Calculated properties

According to vdW-DF2, HfF4 adsorbate on the clean (0001) surface of ruthenium (molecular adsorbate, areal density 0.99 nm⁻²) has a closest bonding distance of adsorbate Hf to surface Ru of 2.76 Å.
At the rev-vdW-DF2 level, cyclo[CH2CH2CH2CH2CH] adsorbed on Al-terminated γ-TiAl(110) shows a Bader net charge Q_ads of -0.75 e, a ΔWF on adsorption, 1.37 nm² per adsorbate of 0.00 eV and a highest harmonic wavenumber of the adsorbate of 2990 cm⁻¹.